Computed values

crystal  space group  case  method  remark  theoretical HOMO-LUMO gap [eV]  total magnetization of the cell [μ_B]  maximum spin magnetic moment on a single atom [μ_B]
Ruddlesden-Popper Mn2Sr3O7  -  Re incorporated on the Mn sublattice (Re(Mn)), 1 in every 8 substituted  DFT-HSE06  not the ground state; doubtful: the moment doesn't fit the electron count, so bands are partly filled on this k-mesh  0.000  23.5  3.340
rhombohedral BiAgLi2Cl6  R3, #146  Si incorporated on the Bi sublattice (Si(Bi)), 1 in every 4 substituted  HISS  -  2.356  1  0.345